Computed values

| Formula | Space group | System | Method | Bulk modulus B [GPa] | measured |
|---|---|---|---|---|---|
| ordered TaW0.5Mo0.5P2 | Pm, no. 6 | - | PET-OMat-S (machine-learned potential) | 176 | - |
| Al2AsBi | P-4m2, no. 115 | - | r2SCAN | 58 | - |
| 6H-SiC | P63mc | - | PBE+D3 | 219 | bulk modulus 222 GPa (6H, ceramic, representative of fully dense polycrystal) |
| NaCl-type magnesium telluride | - | relaxed from P3221 | PBE+D3 | 50 | - |
| MgBe2P2 | P-3m1, no. 164 | - | CHGNet 0.3.0 (machine-learned potential) | 16 | - |
| Cd6SSe4Te | P3m1, no. 156 | - | PET-OMat-S (machine-learned potential) | 43 | - |
| Si3CO8 | C2, no. 5 | - | PBEsol | 32 | - |
| zinc-blende ZnSe | - | - | PBEsol | 64 | bulk modulus 62.4 GPa (zincblende) |